Computed values

bare W(110), surface W atom (bonded to 10 W, and to In of the adsorbate; level with the adsorbate-free surface's top heavy atom; one of 3 alike) beside the adsorbed product of the step InMe3 → InMe2* + Me*, coverage 0.88 per nm² by r²SCAN+rVV10 (remark: the product may have lower forms) -> shortest bond length W-W 2.70 Å, longest bond length W-W 3.21 Å, bond length W-In (to the adsorbate) 2.87 Å